DFT results

Calculations on a (010)-oriented InGaS₂ surface (space group C2/c) (11.9 Å film) with GGA-PBEsol yield a surface energy of 0.24 J/m².
With GGA-PBEsol, we obtain for a neutral Al-on-Ta antisite (Al(Ta)) in TaCu₂Al (space group P4mm) (32-atom cell, from the pure elements) a formation energy of 0.06 eV.
Calculations on Hg substituting for Ga in Pt3GaO8 (space group R-3m) (1 in 4) with HSE06+D3(BJ) yield a density of states within about 0.4 eV of the Fermi level of 0.309 states/eV per atom.
With GGA-PBEsol, we obtain for the (001) surface of Cr4AlTe8 (space group F-43m) (16.6 Å film) a surface energy of 0.27 J/m².
With HISS, we obtain for a (100)-oriented V₇Mo₂ surface (space group C2/m) (17.9 Å film) a computed band gap of 0.00 eV.
With rSCAN, we obtain for BaSrCrNbO6 (space group F-43m) (remark: not the ground state) a volume of 12.6 Å³ per atom.
Calculations on an In atom occupying a Mg lattice site (In(Mg)) in MgRh₂Al (space group P4/mmm) (1 in 8) with r²SCAN+SOC yield a density of states within about 0.4 eV of the Fermi level of 0.268 states/eV per atom.
With DFT-LDA, we obtain for a (100)-oriented InGaAl₃P₅ surface (space group Imm2) (7.8 Å film) an electron affinity of 4.46 eV.
Calculations on a Pt atom occupying a Cu lattice site (Pt(Cu)) (site 1 of 2) in Ti₈MnCu₃ (space group P4/mmm) (1 in 12) with SCAN+rVV10 (remark: doubtful: it includes the strain energy of another functional's geometry) yield a substitution energy of -2.22 eV.
Calculations on a Ga atom occupying an In lattice site (Ga(In)) in CrVO4-type InPO₄ (1 in 8) with r²SCAN yield a computed widest gap near the Fermi level of 3.365 eV and a computed gap between filled and empty levels of 3.365 eV. In experiments on undoped InPO4 (orthorhombic, Cmcm), the band gap is 4.5 eV.
Calculations on a (100)-oriented Rh₂Pt surface (space group Pnma) (10.8 Å film) with DFT-LDA yield a work function of 5.11 eV.
Calculations on a (100)-oriented BaAu₃Ge surface (space group I4mm) (7.1 Å film) with r²SCAN yield a work function of 3.50 eV.
With PET-OMAD-S (machine-learned potential), we obtain for Y₃PAs₂ (space group C2/m) a volume of 23.2 Å³ per atom.
With HSE12s, we obtain for a neutral missing Cu atom (V(Cu)) in CuSn₂SeS₃ (space group R3̄m) (28-atom cell) a density of states within about 0.4 eV of the Fermi level of 0.266 states/eV per atom.
With r²SCAN, we obtain for Ti₅Mn₄Cu (space group P4/mmm) (remark: doubtful) a density of states within about 0.2 eV of the Fermi level of 0.922 states/eV per atom, a spin polarisation near the Fermi level of -47.54 % and a largest spin moment on one atom of 2.357 μB.
With GGA-PBEsol, we obtain for MgZn₂ (space group C2/c) a density of states within about 0.2 eV of the Fermi level of 0.259 states/eV per atom.
Calculations on a neutral native Cu interstitial (Cuᵢ) in CaScCuS₂Te (space group Cmcm) (36-atom cell, from the pure elements) with GGA-PBEsol yield a formation energy of 0.97 eV.
Calculations on Mg substituting for Bi in Bi2Se3O10 (space group C2/c) (1 in 4) with r²SCAN+rVV10 yield a net spin moment of the cell of 1 μB and a largest spin moment on one atom of 0.179 μB.
Calculations on a Co atom occupying a Ni lattice site (Co(Ni)) (site 1 of 4) in Ti₄Ni₄Ge₃Si₅ (space group Pm) (1 in 8) with r²SCAN yield a density of states within about 0.4 eV of the Fermi level of 0.605 states/eV per atom.
With DFT-LDA, we obtain for a (001)-oriented ZrTiSi surface (space group I4/mmm) (14.7 Å film) a computed band gap of 0.00 eV.
Calculations on Si substituting for P (site 4 of 5) in In4Al4P5Sb3 (space group Pm) (1 in 10) with HSE yield a computed widest gap near the Fermi level of 0.619 eV and a computed gap between filled and empty levels of 0.000 eV.
With GGA-PBEsol, we obtain for a neutral Ta-on-Ti antisite (Ta(Ti)) (next to 8 Al and 4 Ti) in Ti₄TaAl₅ (space group P2/m) (30-atom cell, from the pure elements) a formation energy of 0.34 eV.
With DFT-LDA, we obtain for the (010) surface of Sc2Te3 (space group P21/m) (8.1 Å film) (remark: doubtful: it includes the strain energy of another functional's geometry) a surface energy of 0.67 J/m².
Calculations on a Pt atom occupying a Rh lattice site (Pt(Rh)) (site 2 of 4) in Ca₃Rh₈In (space group R3m) (1 in 32) with r²SCAN yield a substitution energy of -1.05 eV.